Simulation summary

r2SCAN meta-GGA run on amorphous In-Ga-Zn-O (In:Ga:Zn = 1:3:2), O atom (bonded to 2 Ga and 1 Zn; 2.99 Å from the defect) at an O vacancy holding one H (charge +1; as H on metal; the missing O was bonded to 1 Ga and 3 Zn; nearest metals Ga at 1.7 Å, Zn at 2.1 Å, Zn at 2.1 Å, Zn at 2.3 Å and Ga at 3.0 Å) (remark: such values missed their lab check; a learned potential made the glass) finished: quadrupole coupling C_Q of ¹⁷O = 5.56 MHz, field-gradient asymmetry η = 0.18
HSE06 on r²SCAN geometries run on amorphous In-Ga-Zn-O (In:Ga:Zn = 3:1:2), O atom (bonded to 2 Ga and 1 Zn; 2.56 Å from the defect) at an O vacancy holding two H (charge 0; as two H on metals; the missing O was bonded to 2 In and 1 Ga; nearest metals In at 1.8 Å, Ga at 2.1 Å, In at 2.4 Å, Ga at 3.1 Å and Zn at 3.4 Å) (remark: such values missed their lab check; a learned potential made the glass; includes a lasting rearrangement of the glass) finished: quadrupole coupling C_Q of ¹⁷O = 5.82 MHz